Calculated properties

r²SCAN on r²SCAN+rVV10 geometries gives Zr_Al substitutional defect at the 180° DW on (21-30) in wz-AlN (IDB* with kinks 2.5 u.c. apart, migration step = shift of the existing kinks, q = +1, A_wall = 82 Å² per defect) (remark: not checked against measurements; uncorrected for its images' field, which can attract the wall) a defect binding energy at the domain wall, where positive values favor binding of 0.043 eV and an abs(ΔE) between the two domains of 0.000 eV.
r²SCAN+rVV10 gives V_O point defect at the 180° DW on (010) in o-Hf0.5Zr0.5O2 (Pca2_1) (with the tetragonal pattern reversed and the polar layers in register, which is locally Pbca, cations ordered in planes that alternate along c, at +1% biaxial strain across the polar axis, charge 0, defect at (0.25, 0.75, 0.25) of the non-polar parent's cell, 3-fold O site, one defect per 53 Å² of wall) (remark: not checked against measurements) a defect binding energy at the domain wall, where positive values favor binding of 0.012 eV and an abs(ΔE) between the two domains of 0.000 eV.
r²SCAN+rVV10 predicts that Sc_Al–O_N pair at the 180° (21-30) domain wall in wurtzite AlN (an IDB* broken by a kink at every 2.5 cells, which steps forward by shifting these kinks along, carrying one defect of charge +1 on every 82 Å² of wall, placed at (0.333, 0.667, 0) and (0.333, 0.667, -0.5) in the cell of the non-polar parent) (remark: not checked against measurements; uncorrected for its images' field, which can attract the wall) has a defect binding energy at the domain wall, where positive values favor binding of 0.086 eV and an abs(ΔE) between the two domains of 0.297 eV.
LDA on r²SCAN+rVV10 geometries predicts that substitutional Y on the Hf site with a paired O vacancy at the 180° domain boundary on the (100) plane in polar Pca2₁ HfO2 (with the tetragonal pattern reversed and the polar layers in register, charge +1, defect at (0, 0, 0) and (-0.25, -0.25, 0.25) of the non-polar parent's cell, 3-fold O site, one defect per 51 Å² of wall) (remark: not checked against measurements; the wall slides freely from some places; the wall is held partway through a step, so it depends on the defects' spacing; uncorrected for its images' field, which can attract the wall) has a defect binding energy at the domain wall, where positive values favor binding of 1.051 eV.
HSE06 on r²SCAN+rVV10 geometries predicts that a N-site vacancy defect within a 180° ferroelectric domain wall lying in the (10-10) plane of wurtzite GaN (inversion domain boundary of zigzag IDB* type, charge state +1, wall area per defect 99 Å²) (remark: not checked against measurements; uncorrected for its images' field, which can attract the wall) has a defect binding energy at the domain wall, where positive values favor binding of 0.245 eV and an abs(ΔE) between the two domains of 0.000 eV.
HSE06 on r²SCAN+rVV10 geometries gives the Al_Hf point defect in Pca21-HfO2, located at the 90° domain wall (head-to-tail configuration, wall plane (011)) (twin domains related by (a,c,b), b and c interchanged, defect charge -1, site (0.5, 0.5, 0) of the nonpolar parent cell, 74 Å² of wall per defect) (remark: not checked against measurements; the two domains differ here, though by symmetry they shouldn't; the periodic cell distorts the wall's potential step; the wall slides freely from some places; the wall is held partway through a step, so it depends on the defects' spacing; uncorrected for its images' field, which can attract the wall) a defect binding energy at the domain wall, where positive values favor binding of 0.231 eV.
HSE06 on r²SCAN+rVV10 geometries gives Si_Ga substitutional defect at the 180° DW on (21-30) in wz-GaN (IDB* with kinks 2.5 u.c. apart, migration step = shift of the existing kinks, q = +1, A_wall = 87 Å² per defect) (remark: not checked against measurements; uncorrected for its images' field, which can attract the wall) a defect binding energy at the domain wall, where positive values favor binding of 0.185 eV and an abs(ΔE) between the two domains of 0.000 eV.
r²SCAN on r²SCAN+rVV10 geometries predicts that C_N substitutional defect at the 180° DW on (21-30) in wz-AlN (IDB*, 1 kink/2½ cells, kinks shift with the DW step, ε_biaxial = +4% ⊥ polar axis, q = -1, 1 defect/83 Å² of DW) (remark: not checked against measurements; uncorrected for its images' field, which can attract the wall) has a defect binding energy at the domain wall, where positive values favor binding of 0.050 eV and an abs(ΔE) between the two domains of 0.000 eV.
r²SCAN on r²SCAN+rVV10 geometries gives a vacancy of Pb paired with a vacancy of O at the head-to-tail 90° domain wall on (101) in tetragonal PbTiO3 (charge 0, defect at (0, 0, 0) and (-0.5, 0, -0.5) of the non-polar parent's cell, one defect per 89 Å² of wall) (remark: not checked against measurements) a defect binding energy at the domain wall, where positive values favor binding of 0.251 eV and an abs(ΔE) between the two domains of 0.002 eV.
PBEsol on r²SCAN+rVV10 geometries predicts that Nd(Hf) substitutional point defect at the 180° domain wall with (010) wall plane in FE orthorhombic Pca2_1 Hf0.5Zr0.5O2 (opposite sign of tetragonal distortion in the two domains, no polar-layer offset, local Pbca structure, cations layered along [001], defect of charge -1 at fractional coordinates (0, 0, 0) of the paraelectric parent, wall area 53 Å² per defect) (remark: not checked against measurements; uncorrected for its images' field, which can attract the wall) has a defect binding energy at the domain wall, where positive values favor binding of 0.061 eV and an abs(ΔE) between the two domains of 0.000 eV.
r²SCAN on r²SCAN+rVV10 geometries gives Al_Zn substitutional defect at the 180° DW on (10-10) in wz-ZnO (inversion domain boundary of zigzag IDB* type, charge state +1, wall area per defect 201 Å²) (remark: not checked against measurements; uncorrected for its images' field, which can attract the wall) a defect binding energy at the domain wall, where positive values favor binding of 0.120 eV and an abs(ΔE) between the two domains of 0.002 eV.
LDA on r²SCAN+rVV10 geometries predicts that Y in place of Zr paired with a vacancy of O at the 180° domain wall on (100) in polar orthorhombic (Pca21) ZrO2 (with the tetragonal pattern reversed and the polar layers in register, charge +1, defect at (0, 0, 0) and (0.25, -0.25, 0.25) of the non-polar parent's cell, 3-fold O site, one defect per 51 Å² of wall) (remark: not checked against measurements; the defect changes its form as the wall passes; a layer can be half reversed, so the wall's places are only nominal; the wall slides freely from some places; the wall is held partway through a step, so it depends on the defects' spacing; uncorrected for its images' field, which can attract the wall) has a defect binding energy at the domain wall, where positive values favor binding of 1.160 eV.
PBEsol on r²SCAN+rVV10 geometries predicts that La(Hf) substitutional point defect at the 180° domain wall with (010) wall plane in FE orthorhombic Pca2_1 HfO2 (tetragonal order parameter of equal sign on both sides, polar layers in registry, charge q = -1, defect at (0, 0, 0) referred to the nonpolar parent cell, 53 Å² of wall per defect) (remark: not checked against measurements; uncorrected for its images' field, which can attract the wall) has a defect binding energy at the domain wall, where positive values favor binding of 0.246 eV and an abs(ΔE) between the two domains of 0.000 eV.
LDA on r²SCAN+rVV10 geometries predicts that F(O) substitutional point defect at the 180° domain wall with (010) wall plane in FE orthorhombic Pca2_1 HfO2 (opposite tetragonal distortion in the two domains, polar layers in registry, Pbca at the wall, q = +1, defect at (0.25, 0.75, 0.25) in the paraelectric parent cell, 3-fold O site, areal defect density 1/(53 Å²)) (remark: not checked against measurements; uncorrected for its images' field, which can attract the wall) has a defect binding energy at the domain wall, where positive values favor binding of 0.001 eV and an abs(ΔE) between the two domains of 0.000 eV.
LDA on r²SCAN+rVV10 geometries predicts that Y(Hf) substitutional point defect at the 180° domain wall with (010) wall plane in FE orthorhombic Pca2_1 Hf0.5Zr0.5O2 (domains sharing one tetragonal pattern with their polar layers in register, cation types alternating plane by plane along c, charge -1, defect site (0, 0, 0) of the paraelectric parent cell, wall coverage of one defect per 53 Å²) (remark: not checked against measurements; the wall is held partway through a step, so it depends on the defects' spacing; uncorrected for its images' field, which can attract the wall) has a defect binding energy at the domain wall, where positive values favor binding of 0.255 eV.
r²SCAN+rVV10 gives two Sc atoms substituting for Al, paired, at the 180° domain wall on (21-30) in wurtzite AlN (an IDB* broken by a kink at every 2.5 cells, which steps forward by shifting these kinks along, carrying one defect of charge 0 on every 82 Å² of wall, placed at (0.333, 0.667, 0) and (-0.333, 0.333, -0.5) in the cell of the non-polar parent) (remark: not checked against measurements) a defect binding energy at the domain wall, where positive values favor binding of 0.125 eV and an abs(ΔE) between the two domains of 0.000 eV.